Calculated properties

Formula  Space group  Case  Theory  Ionization potential [eV]
Al2O3  R-3  (11-20) surface, 4.8 Å film  GGA-PBE  6.90
BN  P-6m2  sheet, 1 layer  LDA  6.12